Simulation summary

Crystal & Case & Method & Remark & Result \\
\hline
uncoated wurtzite-phase ZnO (10$\bar{1}$0) & ordered monolayer of the thiol C11H25NS (R-SH → RS* + H*, R = 11-aminoundecyl, H* on a surface anion), coverage 3.98 molecules nm⁻², 2 per surface cell & BEEF-vdW on rev-vdW-DF2 geometries & this kind of calculation missed its lab check; such changes were mostly too negative & work function change upon coating (vacuum level shift, no band bending) -0.17 eV \\
bare θ-TaN(0001), Ta termination & ordered monolayer of the thiol C4H10S (R-SH → RS* + ½ H2, R = butyl), coverage 3.84 molecules nm⁻², 2 per surface cell & optB88-vdW on rev-vdW-DF2 geometries & this kind of calculation missed its lab check; such changes were mostly too negative; noisy by about 0.05 eV & Φ$_{coated}$ − Φ$_{uncoated}$ -1.88 eV \\
(111) face of bare gold & ordered monolayer of the amine C8H19N (R-NH2 → RNH2*, R = octyl), coverage 4.58 molecules nm⁻², 1 per surface cell & rev-vdW-DF2 & this kind of calculation missed its lab check; such changes were mostly too negative; without the herringbone reconstruction & Φ$_{coated}$ − Φ$_{uncoated}$ -2.77 eV \\
bare tetragonal SrTiO3(001), SrO-ended & ordered monolayer of the sulfonic acid C4H10O3S (R-SO3H → RSO3* + H*, R = butyl, H* on a surface anion), coverage 3.3 molecules nm⁻², 1 per surface cell & r2SCAN+rVV10 on rev-vdW-DF2 geometries & this kind of calculation missed its lab check; such changes were mostly too negative & work function change upon coating (vacuum level shift, no band bending) 1.28 eV \\
hydroxylated α-Al$_2$O$_3$(1$\bar{1}$02) with 4.1 μ1-OH and 4.1 bridging OH per nm² & ordered monolayer of the silanetriol C10H7F17O3Si (O-H* + R-Si(OH)3 → O-Si(OH)2R* + H2O, R = 1H,1H,2H,2H-perfluorodecyl), coverage 2.74 molecules nm⁻², 2 per surface cell & rev-vdW-DF2 & this kind of calculation missed its lab check; such changes were mostly too negative; the silanes aren't cross-linked & work function change upon coating (vacuum level shift, no band bending) 0.93 eV \\
clean rutile GeO$_2$(110) & ordered monolayer of the alcohol C4H10O (R-OH → RO* + H*, R = butyl, H* on a surface anion), coverage 2.8 molecules nm⁻², 1 per surface cell & rev-vdW-DF2 & this kind of calculation missed its lab check; sensitive to the slab's thickness; such changes were mostly too negative & work function change upon coating (vacuum level shift, no band bending) -1.66 eV \\
(110) face of bare tantalum & ordered monolayer of the alcohol C12H26O (R-OH → RO* + ½ H2, R = dodecyl), coverage 4.35 molecules nm⁻², 1 per surface cell & BEEF-vdW on rev-vdW-DF2 geometries & this kind of calculation missed its lab check; such changes were mostly too negative & Φ$_{coated}$ − Φ$_{uncoated}$ -2.26 eV \\
(100) face of bare copper & ordered monolayer of the phosphonic acid C11H26NO3P (R-PO(OH)2 → RPO3H* + ½ H2, R = 11-aminoundecyl), coverage 3.94 molecules nm⁻², 1 per surface cell & BEEF-vdW on rev-vdW-DF2 geometries & this kind of calculation missed its lab check; such changes were mostly too negative & Φ$_{coated}$ − Φ$_{uncoated}$ -2.17 eV \\
hydroxylated (0001) surface of α-quartz SiO$_2$ (geminal silanols, 9.7 OH/nm²) & ordered monolayer of the aminosilane C11H19NSi (O-H* + R-SiMe2(NMe2) → O-SiMe2R* + HNMe2, R = benzyl), coverage 1.95 molecules nm⁻², 2 per surface cell & BEEF-vdW on rev-vdW-DF2 geometries & this kind of calculation missed its lab check; such changes were mostly too negative & work function change upon coating (vacuum level shift, no band bending) -0.66 eV \\
(111) face of bare silver & ordered monolayer of the phosphonic acid C11H23O3P (R-PO(OH)2 → RPO3H* + ½ H2, R = undec-10-enyl), coverage 3.47 molecules nm⁻², 1 per surface cell & rev-vdW-DF2 & this kind of calculation missed its lab check; such changes were mostly too negative & Φ$_{coated}$ − Φ$_{uncoated}$ -0.38 eV \\
bare MgO(100) & ordered monolayer of the carboxylic acid C5H10O2 (R-COOH → RCOO* + H*, R = butyl, H* on a surface anion), 3.79 molecules per nm², 1 per cell & r2SCAN+rVV10 on rev-vdW-DF2 geometries & this kind of calculation missed its lab check; such changes were mostly too negative & work function change upon coating (vacuum level shift, no band bending) 0.98 eV \\
adsorbate-free ZrN(100) & ordered monolayer of the amine C4H11N (R-NH2 → RNH2*, R = butyl), coverage 4.77 molecules nm⁻², 1 per surface cell & rev-vdW-DF2 & this kind of calculation missed its lab check; such changes were mostly too negative; its size may be too small, as electrons can leak through the layer & Φ$_{coated}$ − Φ$_{uncoated}$ -1.03 eV \\
(111) face of bare nickel & ordered monolayer of the phosphonic acid C12H27O3P (R-PO(OH)2 → RPO3* + H2, R = dodecyl), coverage 3.85 molecules nm⁻², 1 per surface cell & BEEF-vdW on rev-vdW-DF2 geometries & this kind of calculation missed its lab check; such changes were mostly too negative & Φ$_{coated}$ − Φ$_{uncoated}$ -0.46 eV \\
bare NiAl(110) & ordered monolayer of the amine C10H6F17N (R-NH2 → RNH2*, R = 1H,1H,2H,2H-perfluorodecyl), 3.46 molecules per nm², 2 per cell & optB88-vdW on rev-vdW-DF2 geometries & this kind of calculation missed its lab check; such changes were mostly too negative; noisy by about 0.05 eV & Φ$_{coated}$ − Φ$_{uncoated}$ -1.46 eV \\
clean rutile SnO$_2$(110) & ordered monolayer of the phosphonic acid C4H11O3P (R-PO(OH)2 → RPO3H* + H*, R = butyl, H* on a surface anion), coverage 4.66 molecules nm⁻², 2 per surface cell & optB88-vdW on rev-vdW-DF2 geometries & this kind of calculation missed its lab check; sensitive to the slab's thickness; such changes were mostly too negative; not every molecule is bonded to the surface; protons moved, so the layer isn't quite the equation's product & work function change upon coating (vacuum level shift, no band bending) -2.17 eV \\
bare Ti(0001) & ordered monolayer of the carboxylic acid C11H5F17O2 (R-COOH → RCOO* + ½ H2, R = 1H,1H,2H,2H-perfluorodecyl), 2.69 molecules per nm², 1 per cell & optB88-vdW on rev-vdW-DF2 geometries & this kind of calculation missed its lab check; r2SCAN+rVV10's magnetism here may be an artefact; such changes were mostly too negative; noisy by about 0.05 eV; a carboxylate has bent over, and binds through its carbon too; without spin, though the layer may be magnetic & Φ$_{coated}$ − Φ$_{uncoated}$ -0.82 eV \\
H/Si(110) (1 ML, on-top sites) & ordered monolayer of the alkene C14H28 (Si-H* + R-CH=CH2 → Si-CH2CH2R*, R = dodecyl), coverage 4.79 molecules nm⁻², 2 per surface cell & rev-vdW-DF2 & this kind of calculation missed its lab check; such changes were mostly too negative & work function change upon coating (vacuum level shift, no band bending) -0.72 eV \\
(111) face of bare rhodium & ordered monolayer of the carboxylic acid C7H5F9O2 (R-COOH → RCOO* + ½ H2, R = 1H,1H,2H,2H-perfluorohexyl), coverage 3.22 molecules nm⁻², 2 per surface cell & BEEF-vdW on rev-vdW-DF2 geometries & this kind of calculation missed its lab check; such changes were mostly too negative & Φ$_{coated}$ − Φ$_{uncoated}$ 0.73 eV \\
(0001) face of bare rhenium & ordered monolayer of the phosphonic acid C10H6F17O3P (R-PO(OH)2 → RPO3H* + ½ H2, R = 1H,1H,2H,2H-perfluorodecyl), coverage 3.05 molecules nm⁻², 1 per surface cell & rev-vdW-DF2 & this kind of calculation missed its lab check; such changes were mostly too negative & Φ$_{coated}$ − Φ$_{uncoated}$ -0.50 eV \\
bare W(110) & ordered monolayer of the carboxylic acid C8H8O2 (R-COOH → RCOO* + ½ H2, R = benzyl), 4.04 molecules per nm², 2 per cell & rev-vdW-DF2 & this kind of calculation missed its lab check; such changes were mostly too negative & Φ$_{coated}$ − Φ$_{uncoated}$ -1.83 eV \\
bare GaN(10-10) & ordered monolayer of the phosphonic acid C11H23O3P (R-PO(OH)2 → RPO3H* + H*, R = undec-10-enyl, H* on a surface anion), 3.04 molecules per nm², 1 per cell & optB88-vdW on rev-vdW-DF2 geometries & this kind of calculation missed its lab check; such changes were mostly too negative; protons moved, so the layer isn't quite the equation's product & work function change upon coating (vacuum level shift, no band bending) 0.70 eV \\
(100)-oriented germanium (2x1 reconstruction, each dimer atom passivated by one hydrogen atom) & ordered monolayer of the alkene C13H26O (Ge-H* + R-CH=CH2 → Ge-CH2CH2R*, R = 11-hydroxyundecyl), coverage 3.13 molecules nm⁻², 1 per surface cell & optB88-vdW on rev-vdW-DF2 geometries & this kind of calculation missed its lab check; such changes were mostly too negative & work function change upon coating (vacuum level shift, no band bending) -0.25 eV \\
(111) face of bare platinum & ordered monolayer of the alcohol C12H26O (R-OH → RO* + ½ H2, R = dodecyl), coverage 3.75 molecules nm⁻², 1 per surface cell & rev-vdW-DF2 & this kind of calculation missed its lab check; such changes were mostly too negative & Φ$_{coated}$ − Φ$_{uncoated}$ -1.12 eV \\
bare (001)-oriented monoclinic HfO$_2$ surface & ordered monolayer of the carboxylic acid C13H23F3O2 (R-COOH → RCOO* + H*, R = 12,12,12-trifluorododecyl, H* on a surface anion), coverage 3.79 molecules nm⁻², 1 per surface cell & BEEF-vdW on rev-vdW-DF2 geometries & this kind of calculation missed its lab check; such changes were mostly too negative; the surface may rebuild to a lower form; includes a rearrangement of the surface & work function change upon coating (vacuum level shift, no band bending) -0.67 eV \\
adsorbate-free RuAl(110) & ordered monolayer of the alcohol C8H18O (R-OH → RO* + ½ H2, R = octyl), coverage 5.32 molecules nm⁻², 2 per surface cell & optB88-vdW on rev-vdW-DF2 geometries & this kind of calculation missed its lab check; r2SCAN+rVV10's magnetism here may be an artefact; such changes were mostly too negative; noisy by about 0.05 eV & Φ$_{coated}$ − Φ$_{uncoated}$ -2.16 eV \\
adsorbate-free RuO$_2$(110) & ordered monolayer of the thiol C18H38S (R-SH → RS* + H*, R = octadecyl, H* on a surface anion), coverage 3.4 molecules nm⁻², 2 per surface cell & rev-vdW-DF2 & this kind of calculation missed its lab check; r2SCAN+rVV10's magnetism here may be an artefact; such changes were mostly too negative; without spin, though the layer may be magnetic & Φ$_{coated}$ − Φ$_{uncoated}$ -0.94 eV \\
adsorbate-free AlN(10$\bar{1}$0) & ordered monolayer of the thiol C6H6S (R-SH → RS* + H*, R = phenyl, H* on a surface anion), coverage 4.32 molecules nm⁻², 2 per surface cell & BEEF-vdW on rev-vdW-DF2 geometries & this kind of calculation missed its lab check; such changes were mostly too negative & work function change upon coating (vacuum level shift, no band bending) -0.13 eV \\
TiO$_2$ (anatase, (101) surface, no adsorbates) & ordered monolayer of the thiol C6H5F9S (R-SH → RS* + H*, R = 1H,1H,2H,2H-perfluorohexyl, H* on a surface anion), coverage 2.07 molecules nm⁻², 2 per surface cell & rev-vdW-DF2 & this kind of calculation missed its lab check; such changes were mostly too negative; protons moved, so the layer isn't quite the equation's product & work function change upon coating (vacuum level shift, no band bending) -0.73 eV \\
adsorbate-free TiN(100) & ordered monolayer of the carboxylic acid C13H23F3O2 (R-COOH → RCOO* + ½ H2, R = 12,12,12-trifluorododecyl), coverage 3.2 molecules nm⁻², 2 per surface cell & rev-vdW-DF2 & this kind of calculation missed its lab check; such changes were mostly too negative & Φ$_{coated}$ − Φ$_{uncoated}$ 0.86 eV \\
(111) face of bare palladium & ordered monolayer of the amine C10H6F17N (R-NH2 → RNH2*, R = 1H,1H,2H,2H-perfluorodecyl), coverage 3.05 molecules nm⁻², 1 per surface cell & r2SCAN+rVV10 on rev-vdW-DF2 geometries & this kind of calculation missed its lab check; r2SCAN+rVV10's magnetism here may be an artefact; such changes were mostly too negative & Φ$_{coated}$ − Φ$_{uncoated}$ -0.97 eV \\
(0001) face of bare ruthenium & ordered monolayer of the phosphonic acid C6H6F9O3P (R-PO(OH)2 → RPO3H* + ½ H2, R = 1H,1H,2H,2H-perfluorohexyl), coverage 2.65 molecules nm⁻², 1 per surface cell & r2SCAN+rVV10 on rev-vdW-DF2 geometries & this kind of calculation missed its lab check; such changes were mostly too negative & Φ$_{coated}$ − Φ$_{uncoated}$ -1.39 eV \\
(111) face of bare aluminum & ordered monolayer of the carboxylic acid C5H10O2 (R-COOH → RCOO* + ½ H2, R = butyl), coverage 4.84 molecules nm⁻², 1 per surface cell & optB88-vdW on rev-vdW-DF2 geometries & this kind of calculation missed its lab check; such changes were mostly too negative; noisy by about 0.05 eV; a thicker slab binds a little more weakly & Φ$_{coated}$ − Φ$_{uncoated}$ -1.71 eV \\